Calculated properties

compound; system; functional; remark; result
hcp ruthenium metal; sulfur at a substitutional site; DFT-PBEsol; this method missed its lab check; "lowest principal elastic dipole moment (positive sign: defect expands the lattice) 0.6 eV; middle principal value of the elastic dipole tensor Pij (positive = expands the crystal) 0.6 eV; highest principal component of the elastic dipole tensor, P_max (positive for expansion of the host) 5.4 eV"
single gas-phase pair of neutral Ti and Sb atoms; zero of energy at infinitely separated atoms, lowest electronic state obtained; scalar-relativistic PBE0; not checked against measurements; "energy relative to the separated atoms at R = 0.6 Å 1048.7 eV; energy relative to the separated atoms at R = 0.7 Å 609.3 eV; energy relative to the separated atoms at R = 0.8 Å 378.9 eV; energy relative to the separated atoms at R = 0.9 Å 248.4 eV; energy relative to the separated atoms at R = 1 Å 167.0 eV; energy relative to the separated atoms at R = 1.1 Å 112.5 eV"